bare (111)-oriented rhodium surface, surface Rh atom (bonded to 9 Rh, and to C and Ni of the adsorbate; 0.1 Å above the adsorbate-free surface's top heavy atom) beside the adsorbed product of the step Ni(CO)4 → Ni(CO)3* + CO*, at a coverage of 1.01/nm² by RPBE ΔSCF on r2SCAN+rVV10 geometries (remark: its lab check passed, but had no case like this; the product may have lower forms) => Rh 3d5/2 binding energy (referenced to the Fermi level, calibrated to one measured line) 306.91 eV, ΔBE(Rh 3d5/2) vs. the substrate peak -0.31 eV